Simulation summary

Cd<sub>3</sub>Zr<sub>5</sub> in No. 123
functional: r2SCAN
formation energy: -0.1 eV/atom